r²SCAN on HSE06 geometries gives an Os interstitial defect (Os_i) in diamond cubic Si (space group Fd-3m) (charge -1, spin 1/2, about D2d symmetry, nucleus: Si with 4 Si at 2.35 to 2.36 Å, 5.95 Å from the atom with the most spin, mean of 8 alike) (remark: the isotropic part lacks core polarization) an isotropic hyperfine constant a(²⁹Si) of -8.02 MHz and a ²⁹Si anisotropic hyperfine parameter b (with A∥ = a + 2b) of -0.73 MHz.